Calculated properties

Task: estimate the PBEsol+SOC result for Cr substituting for Nb in CeNbO4 (space group C2/c) (1 in 4).
Answer: density of states within about 0.4 eV of the Fermi energy 1.262 states/eV per atom, net spin magnetisation per cell 4.696 μ_B, maximum atom-resolved spin moment 2.554 μ_B and maximum absolute m_orb over all atomic sites 0.645 μ_B

Q: What does HSE give for a Si atom occupying a Bi lattice site in hexagonal Au₂SnBi (space group P6̄m2, hexagonal) (1 of 8 replaced)?
A: The energy of substitution is 0.63 eV.

Q: What does LDA give for a neutral Pd-on-Ag antisite defect in hexagonal PdAg₃ (space group P6₃/mmc, hexagonal) (24-atom supercell) (remark: doubtful)?
A: The density of states within about 0.4 eV of the Fermi energy is 0.330 states/eV per atom.

Task: estimate the SevenNet-0 (machine-learned potential) result for rhombohedral Sn₄SO₇ (space group R3, rhombohedral).
Answer: E_form -1.28 eV/atom